First-principles data

| crystal | symmetry | method | E_f [eV/atom] |
|---|---|---|---|
| Ru₃AlSi₂ | P-3m1 | PET-OMAD-S (machine-learned potential) | -0.76 |